## Rb2Rh(IO3)6 (R-3)
r²SCAN results
electric field gradient V_zz at Rb: 4.43 ×10²¹ V/m²
(V_xx − V_yy)/V_zz at the Rb site: 0.00
size of the Rb NMR quadrupolar coupling C_Q: 14.3 MHz
highest pure quadrupole resonance frequency of rubidium: 7.15 MHz
electric field gradient V_zz at Rh: 18.7 ×10²¹ V/m²
(V_xx − V_yy)/V_zz at the Rh site: 0.00

## hexagonal LaTe (P63/mmc)
r2SCAN+rVV10 results
electric field gradient V_zz at La: -0.41 ×10²¹ V/m²
(V_xx − V_yy)/V_zz at the La site: 0.00
size of the La NMR quadrupolar coupling C_Q: 2.04 MHz
highest pure quadrupole resonance frequency of lanthanum: 0.436 MHz
electric field gradient V_zz at Te: -0.16 ×10²¹ V/m²
(V_xx − V_yy)/V_zz at the Te site: 0.00

## trigonal BaMgPt2Ga2 (P-3m1)
r²SCAN results
electric field gradient V_zz at Ba: -13.2 ×10²¹ V/m²
(V_xx − V_yy)/V_zz at the Ba site: 0.00
size of the Ba NMR quadrupolar coupling C_Q: 75.1 MHz
highest pure quadrupole resonance frequency of barium: 37.5 MHz
electric field gradient V_zz at Mg: 1.05 ×10²¹ V/m²
(V_xx − V_yy)/V_zz at the Mg site: 0.00

## orthorhombic SrNiPtAl5 (Imm2)
r²SCAN results
electric field gradient V_zz at Sr: 7.08 ×10²¹ V/m²
(V_xx − V_yy)/V_zz at the Sr site: 0.22
size of the Sr NMR quadrupolar coupling C_Q: 52.2 MHz
highest pure quadrupole resonance frequency of strontium: 8.67 MHz
electric field gradient V_zz at Ni: 1.21 ×10²¹ V/m²
(V_xx − V_yy)/V_zz at the Ni site: 0.86

## tetragonal YB2C (P42/mbc)
r²SCAN results
electric field gradient V_zz at Y: -0.95 ×10²¹ V/m²
(V_xx − V_yy)/V_zz at the Y site: 0.69
electric field gradient V_zz at C: 1.03 ×10²¹ V/m²
(V_xx − V_yy)/V_zz at the C site: 0.06

## monoclinic La3Cu2Ag4 (C2/m)
r²SCAN results
electric field gradient V_zz at Cu: 5.66 ×10²¹ V/m²
(V_xx − V_yy)/V_zz at the Cu site: 0.00
size of the Cu NMR quadrupolar coupling C_Q: 30.1 MHz
highest pure quadrupole resonance frequency of copper: 15.1 MHz

## monoclinic Ti2V2Ga (C2/m)
r²SCAN results
electric field gradient V_zz at Ti: 1.79 ×10²¹ V/m²
(V_xx − V_yy)/V_zz at the Ti site: 0.22
size of the Ti NMR quadrupolar coupling C_Q: 10.7 MHz
highest pure quadrupole resonance frequency of titanium: 2.28 MHz
electric field gradient V_zz at V: 2.68 ×10²¹ V/m²
(V_xx − V_yy)/V_zz at the V site: 0.14

## tetragonal Ca2FeCoB2 (P-4m2)
r2SCAN+rVV10 results
electric field gradient V_zz at Co: 4.07 ×10²¹ V/m²
(V_xx − V_yy)/V_zz at the Co site: 0.00
size of the Co NMR quadrupolar coupling C_Q: 41.4 MHz
highest pure quadrupole resonance frequency of cobalt: 8.87 MHz
electric field gradient V_zz at B: 1.20 ×10²¹ V/m²
(V_xx − V_yy)/V_zz at the B site: 0.26

## trigonal CeYCu2Si2 (P-3m1)
r²SCAN results
electric field gradient V_zz at Si: -0.04 ×10²¹ V/m²
(V_xx − V_yy)/V_zz at the Si site: 0.00

## orthorhombic Sb5O6(PO4) (P212121)
r²SCAN results
electric field gradient V_zz at P: 2.14 ×10²¹ V/m²
(V_xx − V_yy)/V_zz at the P site: 0.49

## tetragonal VCuAu2 (P4/mmm)
r²SCAN results
electric field gradient V_zz at V: -0.71 ×10²¹ V/m²
(V_xx − V_yy)/V_zz at the V site: 0.00
size of the V NMR quadrupolar coupling C_Q: 0.888 MHz
highest pure quadrupole resonance frequency of vanadium: 0.190 MHz
electric field gradient V_zz at Cu: 1.20 ×10²¹ V/m²
(V_xx − V_yy)/V_zz at the Cu site: 0.00

## rhombohedral Co3Ni2 (R-3m)
r²SCAN results
electric field gradient V_zz at Ni: 0.00 ×10²¹ V/m²

## ZrCuSiAs-type LaZnAsO (P4/nmm)
r²SCAN results
electric field gradient V_zz at O: 0.51 ×10²¹ V/m²
(V_xx − V_yy)/V_zz at the O site: 0.00
size of the O NMR quadrupolar coupling C_Q: 0.318 MHz
highest pure quadrupole resonance frequency of oxygen: 0.096 MHz

## monoclinic AgNpI6 (C2/m)
r2SCAN+rVV10 results
electric field gradient V_zz at Ag: -0.56 ×10²¹ V/m²
(V_xx − V_yy)/V_zz at the Ag site: 0.53

## orthorhombic Cs4Ag2BiSb (Amm2)
r2SCAN+rVV10 results
electric field gradient V_zz at Sb: -10.9 ×10²¹ V/m²
(V_xx − V_yy)/V_zz at the Sb site: 0.89
size of the Sb NMR quadrupolar coupling C_Q: 143 MHz
highest pure quadrupole resonance frequency of antimony: 38.6 MHz

## monoclinic In5Ti2Cl12 (C2/m)
r2SCAN+U+rVV10 results
electric field gradient V_zz at Ti: 2.64 ×10²¹ V/m²
(V_xx − V_yy)/V_zz at the Ti site: 0.18
size of the Ti NMR quadrupolar coupling C_Q: 15.8 MHz
highest pure quadrupole resonance frequency of titanium: 3.37 MHz